First-principles data

[HSE06] RbK₆Li₅Ba₅Zn₆GeF₃₆ (Cm, monoclinic): calculated smallest valence-to-conduction band separation at the same k-point = 5.46 eV
[r2SCAN] Mn₁₅Co₂₁Zn₂ (P1̄, triclinic): net spin moment = 2.1 Bohr magnetons per atom
[r²SCAN+rVV10] K2NiF4-type Rb2MgF4 (I4/mmm): elastic shear modulus = 23 GPa, E-modulus = 60 GPa
[r2SCAN] Hf₂Zr₃Ge₅ (Pnma, orthorhombic): average volume per atom = 19 Å^3/atom
[r²SCAN+rVV10] Pr₃NiTe (P2₁/m, monoclinic): average volume per atom = 29 Å^3/atom
[r2SCAN] Sr₄HfTi₃O₁₂ (I4₁/a, tetragonal), (100) facet: surface energy γ = 1.3 J/m^2
[HSEsol] Ba₈Bi₈AuCl₃₉ (P2, monoclinic): net spin moment = 0.0 Bohr magnetons per atom
[PBEsol] Fe3SnGe2 (P6/mmm): net spin moment = 0.0 Bohr magnetons per atom
[r2SCAN] YPt₂B (P6₂22, hexagonal): calculated energy band gap = 0.0 eV
[r2SCAN] LiBe₂BO₄ (Pmn2₁, orthorhombic), (010) facet: valence band maximum below the vacuum level = 6.2 eV
[r2SCAN] W₂Si (I4/mcm, tetragonal): crystallographic density D_x = 15.17 g/cm^3, ΔE vs. competing phases = 22 meV atom⁻¹, total DOS at the Fermi energy = 0.54 per eV per atom
[r²SCAN+rVV10] Rh₂PdGa₄ (P4/mmm, tetragonal), (100) facet: surface energy γ = 1.3 J/m^2
[an optimally tuned hybrid (PBE-based, with a spin-orbit correction)] B₆AsP₅ (P31m, trigonal): calculated smallest vertical gap minus fundamental gap at the optimally tuned hybrid level = 0.00 eV
[r2SCAN] LaBN₂ (R3̄c, rhombohedral): bulk modulus B_0 = 144 GPa
[r²SCAN+U] rutile molybdenum dioxide: crystallographic density D_x = 6.13 g/cm^3, ΔE vs. competing phases = -93 meV atom⁻¹, total DOS at the Fermi energy = 0.10 per eV per atom; vs lab value: MoO2 (monoclinic (distorted rutile), P21/c): density = 6.5 g/cm³
[r2SCAN] TaMo7N12 (Cm), (13-4) surface: surface energy γ = 2.2 J/m^2